Boltzmann transport in two models of scattering (r2SCAN's bands fitted to HSE06's, with spin-orbit coupling) predicts that GeAs3 (R-3m) (temperature: 300, bands: hse06, doping: 20) has a two-signed Seebeck coefficient at room temperature of 0.0 μV/K.

DFT-r2SCAN predicts that a (0001) slab of Sc2PdB3C3Bi (P-6) has a surface energy of 1.49 J/m².

DFT-r2SCAN gives LiMgMn2GeAs (P4mm) a maximum on-site magnetic moment of 3.64 Bohr magnetons and a lowest energy among non-FM spin configurations, referenced to FM of -250 meV per magnetic atom.

r2SCAN+D4 predicts that Cd5Bi2 (R-3m) has a mean atomic volume of 25.1 Å3/atom.

DFT-HSE06 predicts that ZnGeCl4 (P21/c) has a mean atomic volume of 31.6 Å3/atom.

DFT-r2SCAN gives TiCoB4 (Pbam) a total magnetic moment per atom of 0.00 μB/atom.

GW (G0W0 from r2SCAN) predicts that DySF (P4/nmm) (start: r²SCAN) (remark: 4f levels left out) has a calculated band gap E_g of 2.88 eV.

phonons at Γ and the response to a field (r2SCAN) predicts that GaGeO2N (C2/m) (temperature: 300, bands: hse06, carriers: electrons, doping: 19) has an ε_static as supplied to AMSET of 11.1 and a polar phonon effective energy ħω_eff of 78 meV.